crystal	symmetry	system	theory	remark	result
the gas-phase ligand exchange Rh(EtCp)(cod) + AlH3 → RhH(cod) + AlH2(EtCp)	-	cod: 1,5-cyclooctadiene	ωB97X-D3(BJ)	-	transition-state entropy at 298 K and 1 bar (relative to the separated reactants, singlet path, step 1 of 2) -163.5 J/(mol K); zero-point contribution to the transition-state enthalpy (relative to the separated reactants, singlet path, step 1 of 2) 7.1 kJ/mol
P21/c HfO₂ with 12.5% of the cations replaced by Ti	-	lattice-matched to the polar phase's (111) plane under +2% biaxial strain, own minimum-energy orientation, cation disorder from a single Hf₂₈Ti₄O₆₄ SQS	HSE06 on r²SCAN+rVV10 geometries	not checked against measurements	energy relative to the polar Pca21 film 3.1 meV per formula unit
o-ZrO₂ (Pca2₁, polar) with 1.56% of O sites vacant and uncompensated	-	(111) film, biaxial strain of 0%, Zr₃₂O₆₃ cell, uniform switching in which the structure passes through the tetragonal phase	r²SCAN+rVV10	not checked against measurements	switching barrier 41.5 meV per formula unit; energy of the reversed state relative to the start, with the dopants left in place 0.1 meV per formula unit; spontaneous polarization (half the charge switched along c) 54.6 μC/cm²; spontaneous polarization (normal to the film) 31.9 μC/cm²
the reaction (CH3)2NNH2* → CH3N(CH2)NH2* + H* on Ru(0001) precovered with 5.9 CH3 per nm²	-	1.02 nm² cell	harmonic transition-state theory on rev-vdW-DF2	this method missed its lab check on clean surfaces' barriers; any barrier to entering the layer is left out; may be too fast, as any rise to the separated fragments isn't counted	log10 of the reaction probability per collision from the gas (300 °C, if the layer doesn't block it) -1.5
amorphous oxide of Ga and Zn in the atomic ratio 1:1	-	O atom (bonded to 2 Ga and 1 Zn; 2.73 Å from the defect) at interstitial H (charge -1; as H on metal; nearest metals Zn at 1.7 Å, Zn at 1.8 Å, Ga at 3.0 Å, Ga at 3.1 Å and Ga at 3.1 Å)	HSE06 on r²SCAN geometries	such values missed their lab check; a learned potential made the glass; usually not the lowest form at this charge	quadrupole coupling C_Q of ¹⁷O -4.86 MHz
interstitial sodium near the interface between amorphous Al₂O₃ and the underlying amorphous InGaZnO₄	-	1.6 Å into the amorphous InGaZnO4 from interface 1, bonded to 4 O at charge +1	TASK	one site in one model; shallow levels aren't counted	stable charge across the gap of amorphous InGaZnO4 1 e
cubic CoSi₂	Fm-3m	vacancy-assisted Rh migration, Rh on an Si site next to an Si vacancy, the lowest-energy complex having Rh shifted to Co's site, μ limits set by elemental references or spontaneous vacancies, other phases excluded	optB86b-vdW on r²SCAN geometries	the same calculation in r2SCAN missed its lab check; an upper bound; a lower path may be missing; diffusion in real samples may be far faster	activation energy of diffusion with equilibrium vacancies (Co-rich) 2.92 eV; activation energy of diffusion with equilibrium vacancies (Si-rich) 3.59 eV
a 5-atom Bi cluster on Al(111)	-	unreacted with the surface	PBEsol	the same calculation in r2SCAN+rVV10 missed its lab check	energy of the heaped or upright form less the flat-lying form 0.53 eV
Ir(cod)Cp adsorbed on Ir(211) precovered with 7.7 O per nm²	-	1.82 nm² cell, cod: 1,5-cyclooctadiene	RPBE//rev-vdW-DF2	the same calculation in rev-vdW-DF2 missed its lab check on clean surfaces; it binds differently on the clean surface	change in adsorption energy from the clean surface (positive if weaker) 1.16 eV
GaN(0001), with three Cl for every four top Ga atoms	-	one impact of a neutral 35 eV Ar atom, incident along the normal, on a line that passes 1.42 Å from Cl 1.8 Å above the top and 0.16 Å from Ga 0.1 Å below the top, slab at 0 K	r²SCAN+rVV10 on r²SCAN geometries	not checked against measurements; one trajectory, not a mean	lasting energy change (of the relaxed slab and whatever left it, at rest, over the untouched slab and the free projectile) 3.79 eV
adsorbate-free AlN(10-10)	-	ordered monolayer of the phosphonic acid C6H7O3P (R-PO(OH)2 → RPO3H* + H*, R = phenyl, H* on a surface anion)	BEEF-vdW on rev-vdW-DF2 geometries	not checked against measurements; a small difference, which magnifies errors; at one density or more, protons moved, so the layer isn't quite the equation's product	reaction energy per added molecule (on going from 2.59 to 3.24 per nm², negative if favourable) -7.1 eV
bare RuO2(110)	-	etch step *OH + *OH → *O + H2O(g) (H2O forming from OH and a neighbouring OH; once the site has reacted with 2 HF), 1.18 nm² cell	rev-vdW-DF2//r²SCAN+rVV10	not checked against measurements; a better way to the gas may need less; its electronic state is in doubt; other bonds change too; r2SCAN+rVV10's magnetism here may be an artefact; the initial surface may have a lower form	overall barrier (largest rise from any state to a later one, desorption included) 2.80 eV
CpH/Rh(100)	-	-	detailed balance with unit sticking on rev-vdW-DF2	this method missed its lab check on binding energies	log10 of the desorption rate constant in s⁻¹ (200 °C) -10.1; log10 of the desorption rate constant in s⁻¹ (300 °C) -5.2; log10 of the desorption rate constant in s⁻¹ (400 °C) -1.8
non-crystalline In–Ga–Zn oxide with [In]:[Ga]:[Zn] = 10:1:1	-	O atom (bonded to 4 In; 3.09 Å from the defect) (the lower in coupling of 2 such) at an O vacancy holding two H (charge +2; as one H on metal and a hydroxyl; the missing O was bonded to 2 In and 1 Ga; nearest metals Ga at 1.8 Å, In at 2.0 Å, In at 2.3 Å, In at 3.2 Å and In at 3.5 Å)	r2SCAN	such values missed their lab check; a learned potential made the glass	quadrupole coupling C_Q of ¹⁷O -1.73 MHz; field-gradient asymmetry η 0.72
transfer of a N(CH₃)₂ ligand from adsorbed Al(N(CH₃)₂)2(EtCp) to the Al-terminated NiAl(100) surface, leaving Al(N(CH₃)₂)(EtCp)*	-	-	optB88-vdW//rev-vdW-DF2	this method puts whole depositions too far uphill; an adsorbate's ring lies on the surface, and has nearly left its metal	reaction energy (each species adsorbed separately) -0.15 eV
clean monoclinic ZrO₂(-111) slab	-	O atom (bonded to O, and to O of the surface) of intact adsorbed O3, adsorption density 0.75 nm⁻²	r²SCAN+rVV10	-	bond length O-O 1.38 Å; bond length O-O (to the surface) 1.46 Å; height above the adsorbate-free surface's top heavy atom 1.2 Å
free-standing Hf₀.₅Zr₀.₅O₂ slab (parent phase: monoclinic P21/c, orientation: (-111), cation layers: 6)	-	Hf and Zr in alternate planes, with 2 H2O taken up on each face, doped with 2 La for Hf and 1 O vacancy per 44 Å² cell, dopants in the second cation layer at the face with the higher vacuum level before doping	r²SCAN on r²SCAN+rVV10 geometries	not checked against measurements; sensitive to the arrangement of H	change on doping in the vacuum-level step (face with the higher vacuum level before doping minus face with the lower vacuum level before doping) -0.08 eV
amorphous oxide of Ga and Zn in the atomic ratio 1:5	-	O atom (bonded to 1 Ga and 3 Zn; 2.89 Å from the defect) at interstitial H (charge -1; as H on metal; nearest metals Zn at 1.6 Å, Zn at 1.6 Å, Zn at 2.8 Å, Zn at 2.9 Å and Zn at 3.2 Å)	HSE06 on r²SCAN geometries	such values missed their lab check; a learned potential made the glass; usually not the lowest form at this charge; includes a lasting rearrangement of the glass	quadrupole coupling C_Q of ¹⁷O -2.72 MHz
reaction Mo(PhMe)2(g) + chd(g) → Mo(s) + cyclo[CH2CH2CH2CH2CHCH](g) + 7/3 C6H6(g)	-	chd: 1,3-cyclohexadiene	rev-vdW-DF2	this method missed its lab check, putting depositions too far uphill	electronic reaction energy -1.60 eV; reaction free energy with each gas at 1 bar (200 °C) -2.45 eV; reaction free energy with each gas at 1 bar (300 °C) -2.62 eV; reaction free energy with each gas at 1 bar (400 °C) -2.79 eV
first transition state in the aqueous cleavage of the Si-Si bond of SiH2-Si on an edge of a ten-atom cage cut from silicon and capped with H, as on a (100) face (a cluster model of silicon) by water (helped by NH3)	-	3 further explicit waters, etchant at 1 mol/L, direct path with no adduct; at this point: Si-O forms, Si-Si breaks and H transfer	ωB97M-V/SMD//B3LYP-D4	-	Si-Si Wiberg bond order (bond to the leaving group) 0.75; intrinsic atomic orbital charge on the central Si 0.51 e; intrinsic atomic orbital charge on the leaving Si -0.10 e; Si-O Wiberg bond order (forming bond) 0.33
TaN	P-62m	Re migration by the vacancy mechanism, on Ta's site, paired with a vacancy of Ta	PBEsol on r²SCAN geometries	the same calculation in r2SCAN missed its lab check; may not be converged with the cell's size	activation energy of diffusion at a fixed vacancy concentration 3.27 eV
amorphous In-Zn oxide (In:Zn = 1:3)	-	O atom (bonded to 1 In and 2 Zn; to 1 In and 3 Zn without the defect; 2.91 Å from the defect) at interstitial H (charge -1; as a hydroxyl; nearest metals Zn at 2.2 Å, Zn at 2.4 Å, Zn at 2.5 Å, Zn at 2.5 Å and Zn at 2.6 Å)	LAK on r²SCAN geometries	such values missed their lab check; a learned potential made the glass; it may ionize in a larger cell; metals trap two of the electrons, and in HSE06 such forms are almost never as stable as charge +1	quadrupole coupling C_Q of ¹⁷O 4.86 MHz
amorphous SiO₂ presenting 1.4 free OH per nm²	-	reaction Si* + 2 BF3(g) → [2 B in Si's place, with 2 F adsorbed]* + SiF4(g) at a top Si atom (originally bonded to 4 O), 1.45 nm² surface cell	r²SCAN+rVV10	not checked against measurements; a state may be metastable; one patch of a glass that a learned potential made; the site is in a strained three-membered ring; the surface is metastable, as it has a lower form	reaction energy of the conversion -2.54 eV
gaseous Sc(SiMe3)Cl2	-	name: dichloro(trimethylsilyl)scandium	CCSD(T)//ωB97X-D3(BJ)	not checked against measurements	vertical ionization energy 8.25 eV; adiabatic ionization energy (the cation is rearranged) 7.31 eV; vertical electron affinity 1.31 eV; adiabatic electron affinity 1.63 eV; anion vertical detachment energy 1.88 eV
Re	P63/mmc	in tension along [0001], other stresses relaxed	r2SCAN	in r2SCAN the structure is unstable, or nearly so, even before it's strained	volume change (at 15% tensile strain) 9.2 %; volume change (at 17.5% tensile strain) 10.9 %; volume change (at 20% tensile strain) 12.5 %; volume change (at 22.5% tensile strain) 14.1 %; volume change (at 25% tensile strain) 15.7 %
non-crystalline In–Ga–Zn oxide with [In]:[Ga]:[Zn] = 1:3:6	-	Zn atom (bonded to 4 O; 2.40 Å from the defect) at interstitial H (charge -1; as H on metal; nearest metals Zn at 1.7 Å, Zn at 1.8 Å, Zn at 1.9 Å, Zn at 2.4 Å and Ga at 3.1 Å)	r2SCAN	such values missed their lab check; a learned potential made the glass; usually not the lowest form at this charge; includes a lasting rearrangement of the glass	quadrupole coupling C_Q of ⁶⁷Zn 18.5 MHz; field-gradient asymmetry η 0.66
pristine (110) facet of Ta	-	ordered monolayer of the carboxylic acid C12H25NO2 (R-COOH → RCOO* + ½ H2, R = 11-aminoundecyl)	r²SCAN+rVV10 on rev-vdW-DF2 geometries	not checked against measurements; a small difference, which magnifies errors; at one density or more, a carboxylate has bent over, and binds through its carbon too	reaction energy per added molecule (on going from 3.72 to 4.35 per nm², negative if favourable) -3.5 eV; reaction energy per added molecule (on going from 4.35 to 5.21 per nm², negative if favourable) -3.4 eV
subsurface interstitial F under the Ni/Si-terminated NiSi(010) surface	-	axes b < a < c, 1.7 F atoms/nm², most stable site 2.15 to 4.3 Å deep	r²SCAN+rVV10 on rescaled rev-vdW-DF2 geometries	the same calculation in rev-vdW-DF2 missed its lab check on pure metals	absorption energy (F taken from gaseous HF minus ½ H2, negative if exothermic) 2.91 eV; energy relative to F on the surface 4.65 eV
HfSiO4	I41/amd	B on Si's site next to N on O's site, charge -1, spin 1/2, about Cs symmetry, nucleus: B with 3 O at 1.50 to 1.51 Å and 1 N at 1.55 Å, part of the defect, 1.55 Å from the atom with the most spin	HSE06	in a test radical the isotropic part was over 25% off the all-electron value	principal ¹¹B hyperfine value (smallest in size) -16.6 MHz; principal ¹¹B hyperfine value (middle in size) -24.6 MHz; principal ¹¹B hyperfine value (largest in size) -26.5 MHz; core-polarization part of the isotropic ¹¹B hyperfine coupling 1.90 MHz
a-InGaZnO₄ (cooling rate 3 K/ps)	-	16 O atoms (those within 4 Å of the defect) at an O vacancy holding one H (charge -1; as H on metal; the missing O was bonded to 2 Ga and 2 Zn; nearest metals Ga at 1.6 Å, Zn at 1.7 Å, Zn at 2.0 Å, Ga at 2.5 Å and Zn at 3.4 Å)	r2SCAN	not checked against measurements; a learned potential made the glass; it may ionize in a larger cell; metals trap two of the electrons, and in HSE06 such forms are almost never as stable as charge +1; without the cell's charged background, about 0.2 eV higher per unit of positive charge	mean initial-state O 1s binding-energy shift (relative to the same atoms without the defect) -0.08 eV
non-crystalline In–Ga–Zn oxide with [In]:[Ga]:[Zn] = 1:1:4	-	Zn atom (bonded to 4 O; 3.67 Å from the defect) at an O vacancy (charge 0; the missing O was bonded to 1 In and 3 Zn; nearest metals Zn at 1.5 Å, Zn at 1.6 Å, Zn at 1.6 Å, In at 2.4 Å and Zn at 3.6 Å)	r2SCAN	not checked against measurements; a learned potential made the glass; with the core hole its sign may differ	initial-state Zn 1s binding-energy shift (relative to its element's mean in the defect-free film) 0.33 eV; initial-state Zn 1s binding-energy shift (relative to the same atom without the defect) -0.06 eV
the third transition state in the aqueous cleavage of the Si-C bond of SiF3-CH2Si(OH)3 (a cluster model of SiC or SiCO) by HF2⁻	-	3 further explicit waters, etchant at 1 mol/L, associative path; at this point: Si-C breaks and 3 H transfers	B3LYP-D4/C-PCM	-	Si-C distance (bond to the leaving group) 2.259 Å; magnitude of the imaginary frequency 1314 cm-1